First-principles data

YNi2In4 (Pnma, orthorhombic) was studied in r2SCAN, where its formation energy from the elements equals -0.37 eV atom⁻¹.
LaCoNiP2 (I-4m2) was studied in r2SCAN, where its formation energy from the elements equals -1.04 eV atom⁻¹.
C15H21NO3 (P21) was studied in r2SCAN+rVV10, where its formation energy from the elements equals -0.19 eV atom⁻¹.
NaCr2ThO8 (I-4m2) was studied in HSE06, where its calculated energy gap equals 2.13 eV.